First-principles data

crystal	symmetry	case	theory	remark	result
InHf₃N₄	No. 221	-	DFT (PBEsol)	-	electronic density of states near the Fermi level (within about 0.2 eV) 0.265 states/eV per atom
NbZrHfN₃	No. 107	-	r2SCAN meta-GGA	-	electronic density of states near the Fermi level (within about 0.2 eV) 0.340 states/eV per atom
LaCl	No. 166	-	rev-vdW-DF2	-	electronic density of states near the Fermi level (within about 0.2 eV) 1.710 states/eV per atom; average Fermi velocity 1.098 10⁵ m/s
Ta₂HfC₃	No. 164	-0.5% uniaxial strain along [1-100]	DFT (PBEsol)	-	electronic density of states near the Fermi level (within about 0.2 eV) 0.275 states/eV per atom; E_strained − E_unstrained 0.461 meV atom⁻¹; uniaxial tensile stress (negative in compression) -2.524 GPa
CoMo	No. 123	-	DFT (PBE)	doubtful	electronic density of states near the Fermi level (within about 0.2 eV) 0.616 states/eV per atom
WZrC₂	No. 25	-3% uniaxial strain along [001]	SCAN	-	electronic density of states near the Fermi level (within about 0.2 eV) 0.660 states/eV per atom; average Fermi velocity 3.192 10⁵ m/s
Cu₄AgPt	No. 8	-	SCAN	-	electronic density of states near the Fermi level (within about 0.2 eV) 0.307 states/eV per atom
ordered Sr₀.₅Ca₀.₅	No. 123	-	r2SCAN meta-GGA	-	electronic density of states near the Fermi level (within about 0.2 eV) 1.255 states/eV per atom; average Fermi velocity 3.646 10⁵ m/s